## Cd4SnSe5 [I4/mmm], on the lattice of Cd4SnS5
PET-OMat-S (machine-learned potential) results
remark: without LO-TO splitting
highest Γ-point phonon frequency: 196 cm-1

## V2B3 [Cmcm], +2% biaxial strain in the (001) plane
MACE-MPA-0 (machine-learned potential) results
remark: without LO-TO splitting
highest Γ-point phonon frequency: 909 cm-1

## CaLuGaSi [Amm2]
HSE03 results
average DOS within approximately ±0.2 eV of the Fermi level: 0.549 states/eV per atom

## ordered Zn0.25Hg0.75Se [Amm2]
PET-MAD-S 1.6 (machine-learned potential) results
average volume per atom: 27.9 Å3/atom

## ordered In0.2Ga0.6Al0.2As [R3m]
r²SCAN results
average volume per atom: 23.9 Å3/atom

## NbSi [Cmcm]
r²SCAN results
average volume per atom: 15.3 Å3/atom

## FeGa [Cmcm]
GGA-PBEsol results
remark: not the ground state
average DOS within approximately ±0.2 eV of the Fermi level: 0.941 states/eV per atom
average Fermi velocity: 2.628 10⁵ m/s
spin polarization near E_F: -55.48 %
largest on-site spin moment: 1.929 μB

## CoSnCl6 [R-3]
r²SCAN results
C44: 28.08 GPa
highest zone-center phonon frequency of the computed cell: 302.7 cm-1
largest on-site spin moment: 2.632 μB
isotropic Poisson ratio (VRH): 0.220
longitudinal acoustic velocity (polycrystalline average): 4.219 km s⁻¹
shear sound speed (polycrystalline): 2.527 km s⁻¹

## CaZr2Ru2 [I4/mmm]
r²SCAN results
average DOS within approximately ±0.2 eV of the Fermi level: 0.584 states/eV per atom

## MgC2 [P42/mnm], -0.5% biaxial strain in the (001) plane
r²SCAN results
average volume per atom: 12.7 Å3/atom

## AgBa2Br5 [C2/c]
r²SCAN results
average volume per atom: 33.1 Å3/atom

## AgScGeS4 [I-4], on the lattice of AgAlGeS4
PET-OMAD-S (machine-learned potential) results
remark: without LO-TO splitting
highest Γ-point phonon frequency: 390 cm-1

## ordered Hf0.5Ti0.5O2 [I41md], +2.4% uniaxial strain along [001]
rev-vdW-DF2 results
strain-induced change in total energy: 7.476 meV atom⁻¹
uniaxial tensile stress (negative in compression): 8.693 GPa

## CsRbZnS [F-43m]
PET-OMat-S (machine-learned potential) results
remark: without LO-TO splitting
highest Γ-point phonon frequency: 94 cm-1

## CaMg2Cu3 [P4/mmm]
PET-OMat-S (machine-learned potential) results
formation enthalpy: -0.06 eV per atom

## MoWO6 [Cmm2]
HSE results
crystallographic density D_x: 5.599 g/cc
average nearest-neighbor distance ⟨d_NN⟩: 1.751 Å
lattice parameter a: 10.65 Å
lattice parameter b: 10.68 Å
c: 3.918 Å
W–neighbour distance averaged over the 6 closest atoms: 1.933 Å

## HgBe3Se3Te [P3m1]
GGA-PBEsol results
average DOS within approximately ±0.2 eV of the Fermi level: 0.352 states/eV per atom

## AgSbS [C2/m], at 3 GPa
vdW-DF2 results
average volume per atom: 25.8 Å3/atom

## Ti3GaN2 [P63/mmc]
AM05 results
remark: doubtful: it includes the strain energy of another functional's geometry
formation enthalpy: -1.48 eV per atom

## ordered Cd0.25Mg0.75Te [Pmm2]
r²SCAN results
conduction-band effective mass: 0.18 m_0

## AgAlS2 [P3m1], -0.5% biaxial strain in the (10-10) plane
r²SCAN results
remark: without LO-TO splitting
highest Γ-point phonon frequency: 447 cm-1

## PdCuSc2 [Fm-3m], on the lattice of PdCuAl2
GGA-PBEsol results
average DOS within approximately ±0.2 eV of the Fermi level: 0.673 states/eV per atom
average Fermi velocity: 4.986 10⁵ m/s

## In4Al2NSbAs4 [Pm], +1.5% uniaxial strain along [100]
r2SCAN+SOC results
average volume per atom: 25.2 Å3/atom

## HgNi [Pm-3m], -2.25% biaxial strain in the (001) plane, other dimensions held
r²SCAN results
remark: without LO-TO splitting
highest Γ-point phonon frequency: 202 cm-1

## A15 V3Pt, +1.5% uniaxial strain along [110]
r²SCAN results
crystallographic density D_x: 10.50 g/cc
average nearest-neighbor distance ⟨d_NN⟩: 2.461 Å
minimum distance from V to its nearest neighbors: 2.385 Å
distance from V to its farthest first-shell neighbor: 2.966 Å
mean strain normal to the load axis: -0.465 %

## MnAgAu2S4 [I-42m]
GGA-PBEsol results
remark: doubtful: the cell and its end members may not have kept one structure
formation energy referenced to the I-42m phases of MnAg3S4 and MnAu3S4: -4.523 meV atom⁻¹

## NbW4RuC6 [P-6m2]
GGA-PBEsol results
C33: 907.8 GPa
C44: 224.1 GPa
isotropic Poisson ratio (VRH): 0.240
longitudinal acoustic velocity (polycrystalline average): 7.191 km s⁻¹
shear sound speed (polycrystalline): 4.204 km s⁻¹
θ_D^el: 637.2 K

## Ti2Si3C5 [P3m1], on the lattice of W2Si3C5
HSE results
calculated direct band gap: 1.081 eV

## RhZn [Pm-3m]
HSE results
average DOS within approximately ±0.2 eV of the Fermi level: 0.354 states/eV per atom
average Fermi velocity: 9.531 10⁵ m/s

## zinc-blende BeS, +0.75% biaxial strain in the (110) plane
r²SCAN results
calculated band-gap energy: 3.56 eV
measured: unstrained BeS (F-43m): band gap 5.5 eV

## Li5InF8 [I-4m2]
HSE results
average volume per atom: 9.6 Å3/atom

## ordered MgSe0.5Te0.5 [R-3m], at 4 GPa
r²SCAN results
calculated band-gap energy: 1.03 eV